First-principles data

tetragonal Ti2TcAg [#123] / linear response in PBEsol / λep 0.54